Computed values

Task: estimate the PBEsol ΔSCF on r²SCAN+rVV10 geometries result for a surface O atom (bonded to Si, and to Si of the adsorbate; level with the adsorbate-free surface's top heavy atom) beside the adsorbed product of the step O-SiH(NMe2)2* + O3 → O-SiH(NMe2)(NMeCH2-OOOH)* (earlier: SiH(NMe2)3 binds at O-H and loses NMe2 as HNMe2) on silanol-terminated SiO₂ (α-cristobalite, (101) face) with 4.9 single ≡Si–OH sites per nm² (surface coverage 0.61 nm⁻²) (remark: its lab check passed, but had no case like this; the product may have lower forms).
Answer: O 1s binding energy (referenced to the vacuum level of the adsorbate-free surface, calibrated to one measured line) 537.77 eV and EB(O 1s) − EB(substrate O 1s) -0.17 eV

Q: What does HSE06 ΔSCF on r²SCAN+rVV10 geometries give for a surface O atom (bonded to 2 Hf, and to C of the adsorbate; level with the adsorbate-free surface's top heavy atom) beside intact adsorbed acetone on clean monoclinic HfO₂(1̄11) slab (surface coverage 0.76 nm⁻²) (remark: its lab check passed, but had no case like this; a bond of the surface opens)?
A: The O 1s binding energy (referenced to the vacuum level of the adsorbate-free surface, calibrated to one measured line) is 536.53 eV and the EB(O 1s) − EB(substrate O 1s) is 1.05 eV.